Task: estimate the DFT-r2SCAN result for intermetallic WCu4 (C2/m).
Answer: volume 12.7 Å³/atom

Task: estimate the GFN1-xTB (tight binding) result for the silver copper iodide AgCu2I4 (P-42m).
Answer: volume 33.2 Å³/atom